Computed values

Calculations on ThCuAsO (P4/nmm, #129) with r2SCAN yield a bulk modulus of 134 GPa.
Calculations on La2PbBi (R-3m) with r²SCAN+rVV10 yield a bulk modulus of 50 GPa.
Calculations on Mg5Zn14ScO(OH)20F19 (P1, #1) with r2SCAN yield a bulk modulus of 105 GPa.
Calculations on RuTaO4 (C2/m, #12) with r2SCAN yield a bulk modulus of 225 GPa.
Calculations on lutetium(III) telluride (R-3m, #166) with r2SCAN yield a bulk modulus of 19 GPa.
Calculations on Ba8ScHf3Ta4O24 (P3m1, #156) with r2SCAN yield a bulk modulus of 150 GPa.
Calculations on Ta2SiO7 (C2/c, #15) with r2SCAN yield a bulk modulus of 114 GPa.
Calculations on GeTa2O6 (Cc, #9) with r²SCAN+rVV10 yield a bulk modulus of 136 GPa.